Calculations on CaIn3Sn (space group Cmcm, orthorhombic) with DFT (r2SCAN) yield a reflectance (450 nm) of 74 %, a reflectance (550 nm) of 72 %, a reflectance (633 nm) of 70 % and a reflectance (650 nm) of 70 %.
Calculations on AuIn (space group Cmcm, orthorhombic) with DFT (r2SCAN) yield a states at the Fermi level per eV per atom of its element (Au 5d) of 0.066, a states at the Fermi level per eV per atom of its element (In 5s) of 0.11 and a states at the Fermi level per eV per atom of its element (In 5p) of 0.31.
Calculations on Pa2N2Po (space group I4/mmm, tetragonal) with DFT (r2SCAN) yield an electrons per atom (filled shells, Pa 6d) of 1.9, a band centre from the Fermi level (filled shells, Pa 6d) of -4.57 eV, an electrons per atom (filled shells, Pa 5f) of 1.7, a band centre from the Fermi level (filled shells, Pa 5f) of -2.05 eV, an electrons per atom (filled shells, N 2p) of 3.7 and a band centre from the Fermi level (filled shells, N 2p) of -4.50 eV.
Calculations on BaPt2SnSb (space group P21/m, monoclinic) with DFT (r2SCAN) yield a formation energy of -0.90 eV/atom.